Simulation summary

Calculations on CaAuBi (P63mc) (geometry optimized at the r²SCAN level) with r2SCAN + Boltzmann transport with a constant mean free path (remark: not checked against measurements; without dispersion, so weakly bound layers or chains may lie too far apart; its Fermi surface is small, so slight doping could change this greatly) yield a transverse orbital magnetoresistance Δρ/ρ (averaged over three axes, with field times mean free path at 100 T nm) of 6.8 %, a transverse orbital magnetoresistance Δρ/ρ (averaged over three axes, with field times mean free path at 1000 T nm) of 170 %, a longitudinal orbital magnetoresistance Δρ/ρ (averaged over three axes, with field times mean free path at 100 T nm) of 2.9 % and a longitudinal orbital magnetoresistance Δρ/ρ (averaged over three axes, with field times mean free path at 1000 T nm) of 25 %.
Calculations on Hf2Ga3 (Fdd2) (geometry optimized at the r²SCAN level, axis convention c < a < b) with LAK + Boltzmann transport with a constant mean free path (remark: not checked against measurements) yield a transverse orbital magnetoresistance Δρ/ρ (averaged over three axes, with field times mean free path at 100 T nm) of 1.4 %, a transverse orbital magnetoresistance Δρ/ρ (averaged over three axes, with field times mean free path at 1000 T nm) of 37 %, a longitudinal orbital magnetoresistance Δρ/ρ (averaged over three axes, with field times mean free path at 100 T nm) of 0.51 % and a longitudinal orbital magnetoresistance Δρ/ρ (averaged over three axes, with field times mean free path at 1000 T nm) of 14 %.